Cu6Ga6La [Immm] / r2SCAN meta-GGA / colour CIELAB (L*): 85 / colour CIELAB (a*): -3 / colour CIELAB (b*): 3 / colour CIELAB (C*): 4
Hf2SbSe6 [C2/m] / r2SCAN+rVV10 / plasma frequency: 1.67 eV / rms Fermi velocity: 3.60 ×10⁵ m/s / resistivity times mean free path: 67.7 ×10⁻¹⁶ Ω m² / lowest plasma frequency: 0.77 eV / highest plasma frequency: 1.98 eV / resistivity times mean free path along best axis: 48.1 ×10⁻¹⁶ Ω m²
CaF6Mn [R-3] / r2SCAN+U / magnetisation: 0.32 T
Ga3LiRu2 [Cmmm] / r2SCAN meta-GGA / reflectance (450 nm): 41 % / reflectance (550 nm): 49 % / reflectance (633 nm): 49 % / reflectance (650 nm): 49 %